the second transition state in the aqueous cleavage of the Si-O bond of Si(OSiH3)F2-OSiH3 (a cluster model of SiO2) by HF2⁻, 3 further explicit waters, etchant at 1 mol/L, associative path; at this point: Si-F forms and 3 H transfers by B3LYP-D4/C-PCM => Si-O distance (bond to the leaving group) 1.684 Å, magnitude of the imaginary frequency 141 cm-1, Si-F distance (forming bond) 2.204 Å, angle between the forming bond and the bond to the leaving group 177 degrees
first transition state (TS1) of Si–O bond cleavage by H2O, assisted by HF, in the Si(OH)$_2$F-OSi(OH)$_3$ cluster model of SiO$_2$ in water, 3 further explicit waters, etchant at 1 mol/L, associative path; at this point: Si-O forms by B3LYP-D4/C-PCM => Si-O distance (bond to the leaving group) 1.622 Å, magnitude of the imaginary frequency 152 cm-1, Si-O distance (forming bond) 2.245 Å, angle between the forming bond and the bond to the leaving group 82 degrees
intermediate of the gas-phase silylation Ir(acac)(CO)2 + Si2H6 → Ir(SiH3)(CO)2 + SiH3OC(CH3)(CHC(CH3)(O)), singlet, whose only reacting bonds are the old Ir-O and the new Ir-Si; acac: acetylacetonate by ωB97X-D3(BJ) => Si-O distance (bond that the reaction forms) 3.04 Å, Si-O Mayer bond order (bond that the reaction forms) 0.04
TS2 (aqueous Si–O cleavage by OH⁻, Si(OH)$_2$F-OSiH$_3$ cluster model of SiO$_2$), 2 further explicit waters, etchant at 1 mol/L, associative path; at this point: Si-O breaks by B3LYP-D4/C-PCM => Si-O distance (bond to the leaving group) 2.378 Å, magnitude of the imaginary frequency 99 cm-1
the second transition state in the aqueous cleavage of the Si-O bond of SiF3-OSiH3 (a cluster model of SiO2) by HO2⁻ (keeping its O-O bond), 3 further explicit waters, etchant at 1 mol/L, associative path; at this point: Si-O forms by B3LYP-D4/C-PCM => Si-O distance (bond to the leaving group) 1.676 Å, magnitude of the imaginary frequency 75 cm-1, Si-O distance (forming bond) 2.945 Å, angle between the forming bond and the bond to the leaving group 76 degrees
transition state of the gas-phase reaction Hf(CH3O)(MeCp)2(CH3) + cyclo[NHSiH2NHSiH2] → Hf(NHSiH2NHSiH2OCH3)(MeCp)2(CH3), singlet path, step 1 of 2; second reactant: a molecular model of a silazane ring of two Si; surface modeled: silicon nitride by ωB97X-D3(BJ) => Si-O distance (bond that the reaction forms) 2.32 Å, Si-O Mayer bond order (bond that the reaction forms) 0.19
second transition state in the aqueous cleavage of the Si-O bond of Si(OSiH3)(CH3)2-OSiH3 (a cluster model of a low-k organosilicate) by HF, 3 further explicit waters, etchant at 1 mol/L, associative path; at this point: Si-O breaks and 2 H transfers by B3LYP-D4/C-PCM => Si-O distance (bond to the leaving group) 1.928 Å, magnitude of the imaginary frequency 461 cm-1
the second transition state in the aqueous cleavage of the Si-O bond of SiH-O at a corner of the cage Si4O6, whose other corners bear H (a cluster model of hydrogen silsesquioxane) by HF, 3 further explicit waters, etchant at 1 mol/L, associative path; at this point: Si-O breaks and 2 H transfers by B3LYP-D4/C-PCM => Si-O distance (bond to the leaving group) 1.896 Å, magnitude of the imaginary frequency 460 cm-1
third intermediate in the aqueous cleavage of the Si-O bond of SiF2-O in the ring SiF2O(SiH2O) (a cluster model of strained SiO2) by HF, 3 further explicit waters, etchant at 1 mol/L, associative path; at this point: adduct by B3LYP-D4/C-PCM => Si-O distance (bond to the leaving group) 2.007 Å
the second intermediate in the aqueous cleavage of the Si-O bond of Si(OH)2F-OH by HF2⁻, 3 further explicit waters, etchant at 1 mol/L, associative path; at this point: adduct by B3LYP-D4/C-PCM => Si-O distance (bond to the leaving group) 1.889 Å
gas-phase reaction SiCl(CH3)3 + Si(OH)(CH3)(OSiH3)2 → Si(CH3)(OSiH3)2(OSi(CH3)3) + HCl, second reactant: a molecular model of a silanol beside a methyl; surface modeled: a low-k organosilicate by ωB97X-D3(BJ) => Si-O distance (new bond in the first product) 1.66 Å, Si-O Mayer bond order (new bond in the first product) 1.05, Hirshfeld charge on the Si at the reaction site in the first product 0.46 e, H-Cl distance (new bond in the second product) 1.28 Å, H-Cl Mayer bond order (new bond in the second product) 0.99
the second transition state in the aqueous cleavage of the Si-O bond of Si(OH)-O at a bridgehead of the cage Si(OSiH2O)3SiH (a cluster model of SiO2) by F⁻, 3 further explicit waters, etchant at 1 mol/L, associative path; at this point: Si-O breaks by B3LYP-D4/C-PCM => Si-O distance (bond to the leaving group) 2.354 Å, magnitude of the imaginary frequency 190 cm-1
1st TS of Si-O scission in SiO$_2$ wet etching (etchant HF, water solvent, cluster model SiF$_3$-OSiH$_3$), 3 further explicit waters, etchant at 1 mol/L, associative path; at this point: Si-F forms and 2 H transfers by B3LYP-D4/C-PCM => Si-O distance (bond to the leaving group) 1.591 Å, magnitude of the imaginary frequency 94 cm-1, Si-F distance (forming bond) 2.426 Å, angle between the forming bond and the bond to the leaving group 80 degrees
fourth transition state in the aqueous cleavage of the Si-O bond of Si(OH)2F-OSiH3 (a cluster model of SiO2) by acid hydrolysis with H3O⁺, 6 further explicit waters, etchant at 1 mol/L, associative path; at this point: Si-O breaks by B3LYP-D4/C-PCM => Si-O distance (bond to the leaving group) 2.263 Å, magnitude of the imaginary frequency 141 cm-1
entrance-channel complex of the gas-phase Si(OCH$_3$)$_3$(CH$_2$CH$_2$CH$_3$) + HOSiH$_2$OSiH$_2$OH → Si(OCH$_3$)$_2$(CH$_2$CH$_2$CH$_3$)(OSiH$_2$OSiH$_2$OH) + CH$_3$OH reaction, singlet; second reactant: a molecular model of a pair of neighbouring silanols; surface modeled: silica by ωB97X-D3(BJ) => Si-O distance (bond that the reaction breaks) 1.66 Å, Si-O Mayer bond order (bond that the reaction breaks) 1.06, H-O distance (bond that the reaction breaks) 0.98 Å, H-O Mayer bond order (bond that the reaction breaks) 0.91, Si-O distance (bond that the reaction forms) 3.83 Å, Si-O Mayer bond order (bond that the reaction forms) 0.00
third intermediate in the aqueous cleavage of the Si-O bond of SiF3-OSi(OH)F2 (a cluster model of SiO2) by F⁻, 3 further explicit waters, etchant at 1 mol/L, associative path; at this point: adduct by B3LYP-D4/C-PCM => Si-O distance (bond to the leaving group) 2.276 Å